Calculated properties

the reaction cod* + O* → cyclo[CH2CH2CHCHCH2CHCHCH]* + OH* on Pt(111), cod: 1,5-cyclooctadiene
functional: RPBE//rev-vdW-DF2
remark: not checked against measurements
ΔEr (each adsorbed species calculated separately): -0.22 eV

bare CoSi2(111), ending in a Si-Co-Si trilayer, C atom (bonded to O and Co; one of 7 alike) of intact adsorbed Co2(CO)8, coverage 0.91 per nm²
functional: PBEsol ΔSCF on r2SCAN+rVV10 geometries
remark: its lab check passed, but had no case like this; at best metastable, as a reacted form is lower
C 1s binding energy (referenced to the Fermi level, calibrated to one measured line): 286.70 eV